Simulation summary

gaseous Hf(NMe2)3(OSiH3)⁻, doublet, anion of: tris(dimethylamido)(siloxo)hafnium | ωB97X-D3(BJ) (remark: the ion is at best metastable) | shortest central atom–ligand distance d(Hf–N): 2.097 angstrom | longest centre–ligand distance r_max(Hf–N): 2.130 angstrom | distance between the hafnium and oxygen atoms: 2.066 angstrom | smallest N–Hf–N bond angle: 93 degrees | max. bond angle N-Hf-N: 124 degrees | minimum N-Hf-O angle: 94 degrees